crystal; space group; system; theory; remark; result
a free-standing (101) film of 6 cation layers cut from tetragonal (P42/nmc) ZrO2; -; indexed on a 3.6 × 3.6 × 5.2 Å cell, bare, doped with 2 Sm for Zr and 1 O vacancy per 45 Å² cell, dopants in the middle layers; r²SCAN+rVV10; "not checked against measurements; the doped film is only metastable"; "ECN_av(Sm) 7.75; mean Sm–ligand bond length 2.373 Å; average Bader charge of Sm 2.16 e; nearest-neighbor Sm–Sm distance 3.64 Å; shortest Sm–V_O distance 4.04 Å; average change in host bond vectors far from the dopant sites 0.15 Å"
baddeleyite (ZrO2); -; substitutional Pb on the Zr site (Pb_Zr), charge -1, spin 1/2, about C1 symmetry, nucleus: O with 3 Zr at 2.10 to 2.22 Å and 1 Pb at 2.43 Å, 2.43 Å from the atom with the most spin; HSE06; this charge is never the stable one; "¹⁷O A_iso -38.0 MHz; ¹⁷O dipolar hyperfine coupling T (A∥ = a_iso + 2T) -7.77 MHz; ¹⁷O C_Q -1.36 MHz; EFG asymmetry (V_xx − V_yy)/V_zz 0.16; site spin magnetisation (Voronoi-cell integration) 0.055 electrons; PAW-sphere s spin population of the atom 0.004 electrons"
Cu(hfac)(cod) adsorbed on Al/Cu-terminated η2-CuAl(001) (axes b < c < a); -; cod: 1,5-cyclooctadiene, hfac: hexafluoroacetylacetonate; optB88-vdW//rev-vdW-DF2; "the same calculation in rev-vdW-DF2 missed its lab check; an adsorbed state has a lower form, perhaps behind a barrier; some starts fell apart, so it may be short-lived"; "adsorbate binding energy (negative = attractive) -3.63 eV; ΔE_form, energy zero set by solid Cu and CH4, H2O, HF and H2 gases 13.93 eV"
Mo2C; Pbcn; F bound to the Mo vacancy, F coordination: 3 Mo + 1 C; r2SCAN; not checked against measurements; "E_b of interstitial F to the vacancy (no ZPE, E_b > 0 for attraction) 2.31 eV; vacancy trapping energy of interstitial fluorine with zero-point correction (positive when trapping is favorable) 2.31 eV"
S on As's site in free-standing monolayer arsenene (buckled honeycomb); -; -; HSE06; such values missed their lab check; "ε(+1/0) − E_v 0.86 eV; donor ionization energy (+1/0) 1.42 eV; position of the +1/0 defect transition level relative to E_vac -5.00 eV; acceptor ionization energy (0/−1) 1.86 eV; E_c − ε(0/−1) 0.41 eV; position of the 0/-1 defect transition level relative to E_vac -3.99 eV"
elementary step CH2CHCH* + * → CHCHCH* + H* on Ir(100); -; -; rev-vdW-DF2; not checked against measurements; ΔE of reaction with adsorbates at infinite separation -0.57 eV
amorphous gallium zinc oxide with an atomic Ga:Zn ratio of 5:1; -; "O atom (bonded to 2 Ga and 1 Zn; 3.18 Å from the defect) at interstitial H (charge +1; as a hydroxyl; nearest metals Ga at 2.4 Å, Ga at 2.5 Å, Ga at 2.7 Å, Ga at 3.1 Å and Ga at 3.4 Å)"; LAK on r²SCAN geometries; "such values missed their lab check; a learned potential made the glass; includes a lasting rearrangement of the glass"; ¹⁷O quadrupolar coupling constant C_Q 5.49 MHz
gaseous GaMe(NMe2)2; -; name: bis(dimethylamido)(methyl)gallium; G0W0@ωB97X-D3(BJ)//ωB97X-D3(BJ); not checked against measurements; "E_B of occupied level 14 (numbered from the HOMO, degenerate levels grouped) 21.9 eV; E_B of occupied level 15 (numbered from the HOMO, degenerate levels grouped) 22.6 eV; E_B of occupied level 16 (numbered from the HOMO, degenerate levels grouped) 25.3 eV; E_B of occupied level 17 (numbered from the HOMO, degenerate levels grouped) 27.3 eV"